LiGaSTe (Pm) by PBE (remark: doubtful: the cell's symmetry or starting geometry may have kept it from a lower structure) => ⟨d⟩ from the Li site to its 4 NNs 2.530 Å